DFT results

wurtzite GaN (P6₃mc), point defect V_Ga, charge 0, spin 3/2, about C3v symmetry, nucleus: Ga with 4 N at 1.94 to 1.95 Å, 4.41 Å from the atom with the most spin, mean of 6 alike | HSE06 hybrid DFT (remark: the isotropic part lacks core polarization) | isotropic ⁶⁹Ga hyperfine coupling a: -2.51 MHz | axial ⁶⁹Ga hyperfine coupling b (A∥ = a + 2b): 0.20 MHz